DFT results

| Crystal | Symmetry | Method | Result |
|---|---|---|---|
| SnIn4Se8 | R3m | r²SCAN+rVV10 | In-projected mean phonon frequency 113 cm-1; Sn-projected mean phonon frequency 124 cm-1; Se-projected mean phonon frequency 140 cm-1 |
| orthorhombic dinickel germanide | - | r²SCAN | Ni-projected mean phonon frequency 178 cm-1; Ge-projected mean phonon frequency 189 cm-1 |
| Heusler SnTiCo2 | Fm-3m | r²SCAN | Co-projected mean phonon frequency 191 cm-1; Ti-projected mean phonon frequency 235 cm-1; Sn-projected mean phonon frequency 162 cm-1 |
| rock-salt MgS | Fm-3m | r²SCAN | Mg-projected mean phonon frequency 224 cm-1; S-projected mean phonon frequency 232 cm-1 |
| CrO(PO4) | Pnma | r²SCAN+U | Cr-projected mean phonon frequency 389 cm-1; P-projected mean phonon frequency 629 cm-1; O-projected mean phonon frequency 504 cm-1 |
| Rh3La | R-3m | r²SCAN | La-projected mean phonon frequency 96 cm-1; Rh-projected mean phonon frequency 139 cm-1 |
| SnZn2Se4 | I-42m | r²SCAN+rVV10 | Zn-projected mean phonon frequency 145 cm-1; Sn-projected mean phonon frequency 145 cm-1; Se-projected mean phonon frequency 150 cm-1 |
| β-alane | - | r²SCAN | Al-projected mean phonon frequency 304 cm-1; H-projected mean phonon frequency 1143 cm-1 |